DFT results

With DFT (r2SCAN), we obtain for Cl on O's site next to N on O's site in alpha-Al2O3 (R-3c) (charge 0) an average Bader charge of 2 Al atoms 1.6 Å from the defect center of 2.48 e, a net Bader charge of one oxygen atom located 2.3 Å from the centre of the defect of -1.67 e, a net Bader charge of one aluminum atom located 2.3 Å from the centre of the defect of 2.49 e, an average Bader charge of 2 O atoms 2.4 Å from the defect center of -1.67 e, a net Bader charge of one aluminum atom located 2.5 Å from the centre of the defect of 2.49 e and an average Bader charge of 2 O atoms 3.0 Å from the defect center of -1.67 e.
With DFT (r2SCAN), we obtain for interstitial Al in amorphous Na2Si2O5 (charge state 0, averaged over cells) (remark: a learned potential made the glass; charge or spin leaves the guest in some cells; a saddle is unconfirmed) a Bader charge of Al at the transition state of migration of 0.99 e, a transition-state total magnetic moment for migration of 1 Bohr magnetons, a shortest interatomic distance to Al at the migration transition state of 1.79 Å and a saddle-point strain energy of the amorphous network during migration of 6.04 eV.
With DFT (r2SCAN), we obtain for Ga on Al's site next to O on N's site in wurtzite AlN (P63mc) (charge -1) a net Bader charge of one aluminum atom located 2.0 Å from the centre of the defect of 2.40 e, a net Bader charge of one aluminum atom located 2.1 Å from the centre of the defect of 2.41 e, a net Bader charge of one aluminum atom located 2.3 Å from the centre of the defect of 2.42 e, an average Bader charge of 2 N atoms 2.8 Å from the defect center of -2.25 e, a net Bader charge of one aluminum atom located 2.9 Å from the centre of the defect of 2.41 e and a net Bader charge of one nitrogen atom located 3.0 Å from the centre of the defect of -2.28 e.
Calculations on a surface Al atom (bonded to 6 Ni and 4 Al, and to Br of the adsorbate; 0.1 Å below the adsorbate-free surface's top heavy atom; one of 2 alike) beside reacted Br2 (split into 2 × Br (on Al and Ni)) on pristine NiAl(110) (1.08 nm⁻² coverage) with r2SCAN on r2SCAN+rVV10 geometries (remark: other products may be lower) yield a Bader atomic charge q(Al) in the electronic ground state of 1.71 e and a final-state partial charge on Al from Bader analysis, including the charge of the core hole of 0.19 e.
With r2SCAN on r2SCAN+rVV10 geometries, we obtain for an Al atom (in CH3Al; bonded to C, and to 3 O of the surface) of the adsorbed product of the step O-H* + O-AlMe2* → (O)2AlMe* + CH4 (earlier: AlMe3 monomer binds at O-H and loses Me as CH4) on amorphous InGaZnO4 with 6.9 OH per nm² (coverage 0.86 per nm²) (remark: one small patch, and a learned potential made the glass; the surface is metastable, as it has a lower form; the product may have lower forms) a Bader atomic charge q(Al) in the electronic ground state of 2.40 e, a final-state partial charge on Al from Bader analysis, including the charge of the core hole of 2.71 e and a number of electrons gained by the adsorbate on core-hole formation from Bader analysis, which overestimates the charge transfer of 0.39.
Calculations on an extra Al atom in amorphous InGaZnO4 (charge +3, mean over cells) with DFT (r2SCAN) (remark: a learned potential made the glass) yield a Bader charge of Al at the start of migration of 2.58 e, a total magnetic moment in the initial state of migration of 0 Bohr magnetons, an Al nearest-neighbor distance before migration of 1.76 Å and a distortion energy of the amorphous matrix in the initial state of migration of 5.67 eV.
Calculations on an Al atom (bonded to 5 O at 1.81 to 2.02 Å; 3.9 Å into the amorphous Al2O3 from the electrode's outer plane) in a stack of amorphous Al2O3 sandwiched between two Pt(111) electrodes with DFT (r2SCAN) (remark: one small model of the interface) yield a net atomic charge of Al from Bader analysis of the ground state of 2.59 e and an on-site electron population difference, core-hole state minus ground state, in bands within ~1 eV of EF of 0.00.
With DFT (r2SCAN), we obtain for an extra Al atom in amorphous HfSiO4 (charge +3, mean over cells) (remark: a learned potential made the glass) a Bader charge of Al at the start of migration of 2.59 e, a total magnetic moment in the initial state of migration of 0 Bohr magnetons, an Al nearest-neighbor distance before migration of 1.77 Å and a distortion energy of the amorphous matrix in the initial state of migration of 6.74 eV.
With DFT (r2SCAN), we obtain for an Al atom (bonded to 5 O at 1.94 to 2.08 Å and 1 N at 2.04 Å; 2.3 Å into the amorphous Al2O3 from the electrode's outer plane) in a stack of amorphous Al2O3 between TiN(001) electrodes (remark: one small model of the interface; the stack has a lower, rebuilt form) a net atomic charge of Al from Bader analysis of the ground state of 2.58 e and an on-site electron population difference, core-hole state minus ground state, in bands within ~1 eV of EF of 0.11.
Calculations on a surface Al atom (bonded to 3 Al, and to 2 F of the adsorbate; 1.3 Å above the adsorbate-free surface's top heavy atom) beside the adsorbed product of the step MoF6 → MoF5* + F* on pristine Al(111) (0.91 nm⁻² coverage) with r2SCAN on r2SCAN+rVV10 geometries (remark: the product may have lower forms) yield a Bader atomic charge q(Al) in the electronic ground state of 1.08 e and a final-state partial charge on Al from Bader analysis, including the charge of the core hole of 0.50 e.
With DFT (r2SCAN), we obtain for substitutional Al on the Mo site in tetragonal Mo2N (dimolybdenum nitride) (I4_1/amd, No. 141) a Bader charge on Al of 1.87 e, an atomic magnetic moment of aluminum of 0.0 Bohr magnetons, a relaxation volume of -0.8 Å³ and a shortest Al-N interatomic distance of 1.96 Å.
With r2SCAN on r2SCAN+rVV10 geometries, we obtain for a surface Al atom (bonded to 6 Ru and 3 Al, and to Mo of the adsorbate; 0.2 Å below the adsorbate-free surface's top heavy atom) beside intact adsorbed MoOCl4 on pristine RuAl(110) (1.00 nm⁻² coverage) (remark: at best metastable, as a reacted form is lower) a Bader atomic charge q(Al) in the electronic ground state of 1.92 e and a final-state partial charge on Al from Bader analysis, including the charge of the core hole of 0.46 e.